Relaxed structures from a DFT study of the reaction AlH(CH3)2* → AlH(CH3)* + CH3* on Al/Ir-terminated IrAl(110) precovered with 7.8 Cl per nm²

They can include metastable forms and reference structures, such as a clean host or a free molecule. Learned potentials proposed many of the starting structures, and made any amorphous part.

A slab (Al32Cl8Ir32), relaxed in rev-vdW-DF2 with the first 32 atoms held:
72
Lattice="10.4141 0 0 -3.4714 9.8185 0 0 0 25" pbc="T T F"
Ir 0.868 1.227 6
Al 3.471 1.227 6
Ir 6.075 1.227 6
Al 8.678 1.227 6
Al 0 3.682 6
Ir 2.603 3.682 6
Al 5.207 3.682 6
Ir 7.81 3.682 6
Ir -0.868 6.136 6
Al 1.736 6.136 6
Ir 4.339 6.136 6
Al 6.943 6.136 6
Al -1.736 8.591 6
Ir 0.868 8.591 6
Al 3.471 8.591 6
Ir 6.075 8.591 6
Al 0 0 8.126
Ir 2.603 0 8.126
Al 5.207 0 8.126
Ir 7.81 0 8.126
Ir -0.868 2.455 8.126
Al 1.736 2.455 8.126
Ir 4.339 2.455 8.126
Al 6.943 2.455 8.126
Al -1.736 4.909 8.126
Ir 0.868 4.909 8.126
Al 3.471 4.909 8.126
Ir 6.075 4.909 8.126
Ir -2.603 7.364 8.126
Al 0 7.364 8.126
Ir 2.603 7.364 8.126
Al 5.207 7.364 8.126
Ir 0.861 1.229 10.22
Al 3.492 1.214 10.247
Ir 6.091 1.212 10.196
Al 0.001 3.683 10.211
Ir 2.634 3.663 10.229
Ir 7.813 3.692 10.2
Ir -0.862 6.137 10.23
Ir 4.338 6.129 10.226
Al 6.928 6.136 10.245
Al -1.738 8.596 10.221
Ir 0.866 8.582 10.227
Ir 6.068 8.598 10.215
Al 8.672 1.246 10.268
Al 5.236 3.664 10.258
Al 1.745 6.134 10.261
Al 3.476 8.587 10.259
Ir 4.514 2.337 12.243
Ir 0.872 4.843 12.223
Ir 7.696 7.459 12.187
Ir -0.775 9.719 12.216
Ir 7.729 0.084 12.256
Ir -0.793 2.487 12.254
Ir 6.197 4.826 12.252
Ir 2.752 7.284 12.269
Al 1.829 2.399 12.435
Al -1.724 4.948 12.503
Al 3.503 4.876 12.506
Al 0.042 7.302 12.536
Al 10.378 0.024 12.629
Al 1.743 9.744 12.625
Al 5.239 7.368 12.842
Al 7.016 2.464 13.056
Cl 3.334 3.199 14.287
Cl -1.572 6.75 14.318
Cl 1.527 0.443 14.377
Cl -0.161 3.748 14.377
Cl 1.82 8.153 14.448
Cl 5.472 5.714 14.484
Cl 5.157 9.176 14.474
Cl 6.995 2.471 15.218
